Simulation summary

| Formula | Space group | System | Theory | Phonon frequency at which cumulative κ_lat reaches 50% of the total [cm⁻¹] | Phonon frequency at which cumulative κ_lat reaches 90% of the total [cm⁻¹] |
|---|---|---|---|---|---|
| Mg2PdO4 | Imma | 300 K | r²SCAN | 83 | 200 |